Q: What does RPBE give for AlAs (No. 216) (in biaxial tension in (110), equal strains in the plane, free along its normal)?
A: The in-plane Cauchy stress (σ1 + σ2)/2 under 12% biaxial strain is 10.7 GPa, the in-plane Cauchy stress (σ1 + σ2)/2 under 14% biaxial strain is 11.3 GPa, the in-plane Cauchy stress (σ1 + σ2)/2 under 16% biaxial strain is 11.5 GPa, the in-plane Cauchy stress (σ1 + σ2)/2 under 18% biaxial strain is 11.5 GPa and the in-plane Cauchy stress (σ1 + σ2)/2 under 20% biaxial strain is 11.2 GPa.

Q: What does DFT-PBEsol give for ZnO (No. 186) (wurtzite structure, in biaxial tension in (10-10), equal strains in the plane, free along its normal)?
A: The in-plane Cauchy stress (σ1 + σ2)/2 under 12% biaxial strain is 20.3 GPa.